Computed values

Q: What does PET-MAD-S 1.6 (machine-learned potential) give for O4SrW in Cmc21?
A: The volume is 13.4 Å³/atom.

Task: estimate the DFT (r2SCAN) result for F2FeO2Pb2 in I4/mmm.
Answer: lowest optical phonon at the zone centre (negative if imaginary) -45.34 cm⁻¹

Q: What does DFT (PBEsol) give for SrO3 in Aea2?
A: The formation energy is -1.51 eV/atom.

Q: What does HISS give for NiRuTaZn in Pmmm?
A: The calculated band gap is 0.00 eV.

Q: What does DFT (PBEsol) give for AgAsSe in Pnma (remark: without LO-TO splitting)?
A: The highest zone-center phonon frequency is 255 cm-1.

Task: estimate the DFT (r2SCAN) result for InCu2Sn4 in R-3m (on the lattice of AgCu2Sn4).
Answer: density of states within about 0.2 eV of the Fermi level 0.331 states/eV per atom

Task: estimate the DFT (r2SCAN) result for AgGaMg2Se4 in I-42m.
Answer: calculated smallest direct gap 1.986 eV

Task: estimate the r2SCAN-L result for IrMo3Zr2 in R-3m.
Answer: density of states within about 0.2 eV of the Fermi level 0.772 states/eV per atom

Q: What does DFT (PBEsol) give for Au2CuIn2Pd in C2 (remark: without LO-TO splitting)?
A: The highest zone-center phonon frequency is 243 cm-1.

Task: estimate the optB86b-vdW result for 1T-MnSe2.
Answer: calculated band gap 0.00 eV

Q: What does evGW@r2SCAN give for YCuSnSe2S in Cc (-1.2% biaxial strain in the (100) plane)?
A: The calculated smallest direct gap is 2.325 eV.

Task: estimate the MS-PBEl result for AlB2Ga2P5 in Cm.
Answer: volume 16.7 Å³/atom